First-principles data

HSE06+rVV10 on r²SCAN+rVV10 geometries predicts that one Al atom on free-standing monolayer 1H-MoS2 with O in place of one S of the upper face (remark: the same calculation in r2SCAN+rVV10 missed its lab check) has an E_bind at the most favourable binding site, free-atom reference, positive when bound of 2.47 eV, a saddle-point energy for permeation relative to the free atom of 1.43 eV, a most favourable site energy, adatom on the perfect sheet taken as zero of -0.79 eV and an energy difference between the penetration transition state and an adatom on the pristine sheet, positive if the transition state is higher of 3.11 eV. PBEsol on rescaled r²SCAN geometries gives interstitial N paired with interstitial O in Mo [Im-3m] (2.59 Å pair in a 108-site cell, first shells of 6 Mo for N and 4 Mo for O, 1 host atom common to both) (remark: not checked against measurements; the interaction reaches far, so further shells and periodic images may matter) a binding energy (positive for attraction) of 0.096 eV. RPBE on r²SCAN+rVV10 geometries predicts that one Fe atom on free-standing monolayer 1H-MoSe2 with one Se vacancy in the upper face (remark: the same calculation in r2SCAN+rVV10 missed its lab check) has an E_bind at the most favourable binding site, free-atom reference, positive when bound of 3.08 eV, a saddle-point energy for permeation relative to the free atom of -0.55 eV, a most favourable site energy, adatom on the perfect sheet taken as zero of -1.91 eV and an energy difference between the penetration transition state and an adatom on the pristine sheet, positive if the transition state is higher of 0.62 eV. RPBE on r²SCAN+rVV10 geometries predicts that individual In atom on a free-standing 1H-MoS2 membrane with a hole of one Mo atom and the six S atoms bonded to it (remark: the same calculation in r2SCAN+rVV10 missed its lab check; the empty opening is metastable) has an E_bind at the most favourable binding site, free-atom reference, positive when bound of 5.30 eV and a most favourable site energy, adatom on the perfect sheet taken as zero of -4.63 eV. rev-vdW-DF2 on r²SCAN+rVV10 geometries gives single Y atom on suspended single-layer 1H-MoSe2 with one V_Se in the top face (remark: the same calculation in r2SCAN+rVV10 missed its lab check) an E_bind at the most favourable binding site, free-atom reference, positive when bound of 5.51 eV, a saddle-point energy for permeation relative to the free atom of -0.67 eV, a most favourable site energy, adatom on the perfect sheet taken as zero of -3.47 eV and an energy difference between the penetration transition state and an adatom on the pristine sheet, positive if the transition state is higher of 1.37 eV. rev-vdW-DF2 on r²SCAN+rVV10 geometries gives single Ir atom on freestanding monolayer 1H-WS2 with one W and three adjacent S atoms removed from the upper face (remark: the same calculation in r2SCAN+rVV10 missed its lab check) an E_bind at the most favourable binding site, free-atom reference, positive when bound of 8.49 eV and a most favourable site energy, adatom on the perfect sheet taken as zero of -5.41 eV. r²SCAN+rVV10 gives one W atom on free-standing monolayer h-BN with a four-atom hole (one N and its three neighbours) whose 6 rim atoms each carry one H (remark: this method missed its lab check) an E_bind at the most favourable binding site, free-atom reference, positive when bound of 0.41 eV, a saddle-point energy for permeation relative to the free atom of 0.81 eV, a ΔE at the most stable site vs. bulk W of 7.94 eV, a saddle-point energy for W permeation through the sheet, relative to bulk W of 9.17 eV, a most favourable site energy, adatom on the perfect sheet taken as zero of -0.07 eV and an energy difference between the penetration transition state and an adatom on the pristine sheet, positive if the transition state is higher of 1.16 eV. PBEsol on rescaled r²SCAN geometries gives interstitial C paired with interstitial N in Cu [Fm-3m] (108-site supercell, C–N distance 4.38 Å, no shared host neighbors, C coordinated by 6 Cu and N by 6 Cu) (remark: not checked against measurements; may not be converged with the k-mesh) a binding energy (positive for attraction) of 0.009 eV.